DFT results

Calculations on an ordered alloy with Fe on 1 of 8 Al sites in AlN [P63mc] (wurtzite structure, neutral Al7FeN8 cell of symmetry P3m1, in shear on (10-10) along [-12-10], other stresses relaxed) with DFT-r2SCAN yield an E_strain at shear strain γ = 1.4% of 0.8 meV per atom, an E_strain at shear strain γ = 3.5% of 4.9 meV per atom, an E_strain at shear strain γ = 7% of 19.5 meV per atom, an E_strain at shear strain γ = 10.5% of 42.9 meV per atom, an E_strain at shear strain γ = 14% of 73.9 meV per atom and an E_strain at shear strain γ = 17.5% of 110.8 meV per atom.
With DFT-r2SCAN, we obtain for Ag [Fm-3m, cubic] ((111)[11-2] shear loading, all other σij = 0) an E_strain at shear strain γ = 1.4% of 0.2 meV per atom, an E_strain at shear strain γ = 3.5% of 1.1 meV per atom, an E_strain at shear strain γ = 7% of 4.0 meV per atom, an E_strain at shear strain γ = 10.5% of 8.3 meV per atom, an E_strain at shear strain γ = 12.2% of 10.7 meV per atom and an E_strain at shear strain γ = 14% of 13.1 meV per atom.
With r²SCAN+rVV10, we obtain for C [P6_3/mmc, hexagonal] (graphitic phase, under uniaxial tensile stress along [0001]) an elastic strain energy per atom under a tensile strain of 1% of 0.1 meV per atom, an elastic strain energy per atom under a tensile strain of 2.5% of 0.6 meV per atom, an elastic strain energy per atom under a tensile strain of 5% of 2.3 meV per atom, an elastic strain energy per atom under a tensile strain of 7.5% of 4.6 meV per atom, an elastic strain energy per atom under a tensile strain of 10% of 7.4 meV per atom and an elastic strain energy per atom under a tensile strain of 12.5% of 10.4 meV per atom.
Calculations on Cu [Fm-3m, cubic] (biaxial tension, εxx = εyy, σzz = 0, z ⊥ (100)) with DFT-r2SCAN yield a strain energy at 0.8% biaxial strain of 0.6 meV per atom, a strain energy at 2% biaxial strain of 3.4 meV per atom, a strain energy at 4% biaxial strain of 11.5 meV per atom, a strain energy at 5% biaxial strain of 16.2 meV per atom, a strain energy at 6% biaxial strain of 20.9 meV per atom and a strain energy at 8% biaxial strain of 29.2 meV per atom.